DFT results

Within PET-MAD-S 1.6+D3(BJ) (machine-learned potential), Sb<sub>2</sub>STe<sub>2</sub> [R3m] is found to have a volume of 29.5 Å³ per atom.
Hf<sub>2</sub>Mn [Fd-3m] was studied in PBE, where its density of states within about 0.4 eV of the Fermi level equals 0.874 states/eV per atom.
A sheet of Al<sub>4</sub>Ga<sub>2</sub>Se<sub>3</sub>S<sub>3</sub> was studied in r²SCAN, where its mean in-plane Young's modulus of the sheet equals 80.69 N/m.
Within PBEsol, a selenium-on-phosphorus substitution (site 2 of 2) in Ti<sub>2</sub>P [P31m] (1/9 substitution) (remark: doubtful) is found to have a density of states within about 0.4 eV of the Fermi level of 0.802 states/eV per atom.
NiCu<sub>2</sub>Al [F-43m] was studied in SevenNet-0 (machine-learned potential), where its elastic constant C11 equals 144.2 GPa, its elastic constant C12 equals 151.9 GPa and its elastic constant C44 equals 69.39 GPa.
Within optB88-vdW, a (001) slab of C54 TiGe<sub>2</sub> (11.0 Å thick layer) is found to have a density of states within about 0.2 eV of the Fermi level of 0.775 states/eV per atom.
The (001) surface of GeSiO4 [P21/c] (4.7 Å film) was studied in HSE06@PBE, where its calculated smallest direct gap equals 6.265 eV.
Within r²SCAN, a (110) slab of MgGeAs<sub>2</sub> [I-42d] (10.6 Å thick layer) (remark: doubtful: it includes the strain energy of another functional's geometry) is found to have a surface energy of 0.69 J/m².
A sheet of InGaSSe [Cm] (1L) was studied in PBE+D3(BJ), where its mean distance to the nearest neighbour equals 2.460 Å, its height between the outermost atoms equals 5.359 Å, its lattice constant a equals 3.811 Å and its lattice constant b equals 13.21 Å.
Measurements on PtS2 (P-3m1) find a = 3.55, c = 5.03 Å (CdI2 type (C6)) and a density of 7.85 g/cm³ (hexagonal, 298 K). PtS<sub>2</sub> [P-3m1] was studied in PBE+D3(BJ), where its lattice constant a equals 3.584 Å, its lattice constant c equals 4.643 Å, its density equals 8.333 g/cm³, its mean distance to the nearest neighbour equals 2.396 Å and its mean spacing of the layers equals 4.643 Å.
RuNi<sub>3</sub> [Pmmn] was studied in PBEsol, where its density of states within about 0.2 eV of the Fermi level equals 1.792 states/eV per atom.
Within PBEsol, neutral interstitial hydrogen in Zr<sub>2</sub>As<sub>3</sub>Se [P4mm] (supercell size: 24 atoms) is found to have a density of states within about 0.4 eV of the Fermi level of 0.251 states/eV per atom.